DFT results

rhombohedral Fe<sub>2</sub>Co<sub>2</sub>Si (R-3m) was studied in HSE03, where its calculated band gap equals 0.00 eV.
Within MS-PBEl, tetragonal Ba<sub>2</sub>SrSn<sub>2</sub>O<sub>7</sub> (I4/mmm) (under 5 GPa) (remark: doubtful) is found to have a hole mass (harmonic mean over directions) of 2.847 m_e.